DFT results

an isolated pair of neutral Ta and Ir atoms, lowest electronic state found, relative to the separate atoms / scalar-relativistic Hartree-Fock (remark: not checked against measurements; lacks spin-orbit coupling, which matters here) / interaction energy (1.1 Å apart) 169.1 eV / interaction energy (1.2 Å apart) 102.7 eV / interaction energy (1.3 Å apart) 62.47 eV / interaction energy (1.4 Å apart) 37.49 eV / interaction energy (1.5 Å apart) 22.01 eV / interaction energy (1.6 Å apart) 12.57 eV